r²SCAN run on Cu (copper) (space group Fm-3m), Ta-B pair (Ta on Cu's site and interstitial B), 108-site cell, d_pair = 2.44 Å, 3 host neighbors in common, CN(B–Cu) = 6 (remark: not checked against measurements; the lone B has another site of nearly the same energy) finished: binding energy of the complex (positive if association is favoured) = 0.445 eV